DFT results

[ωB97M-V//ωB97X-D3(BJ)] gaseous Zn(allyl)Cl, name: (allyl)chlorozinc (remark: not checked against measurements): vertical ionization energy = 9.07 eV, adiabatic ionization energy = 8.57 eV, adiabatic electron affinity = 0.46 eV, anion vertical detachment energy = 1.52 eV